| Crystal | Space group | observed | Functional | Formation energy [eV/atom] |
|---|---|---|---|---|
| rhombohedral CdMn3FeTaO8 | R3m | - | r2SCAN meta-GGA | -2.06 |
| monoclinic Y4Ag4O9 | Cm | - | r2SCAN meta-GGA | -2.30 |
| monoclinic ZrNI (zirconium nitride iodide) | P21/m | - | r²SCAN+rVV10 | -1.65 |
| Ca3Ni4Si11 | Amm2 | - | r2SCAN meta-GGA | -0.45 |
| orthorhombic MnS (manganese sulfide) | Pbcm | MnS (amorphous): formation enthalpy -213.8 kJ/mol (298 K, pink precipitate) | r2SCAN meta-GGA | -0.77 |
| triclinic Si4H11Cl3 | P1 | - | r²SCAN+D4 | -0.23 |
| LaBN2 | I4/mcm | - | r²SCAN+rVV10 | -1.42 |
| monoclinic LiBe(SO4)F | Cc | - | r2SCAN meta-GGA | -2.27 |
| RbBeF3 | P212121 | - | r2SCAN meta-GGA | -3.38 |
| orthorhombic AgScSe2 | P212121 | - | r2SCAN meta-GGA | -1.26 |
| K2Mn2O3(SeO3)2 | R3m | - | r²SCAN+U | -1.55 |
| orthorhombic MoFeB | Pnma | - | r2SCAN meta-GGA | -0.33 |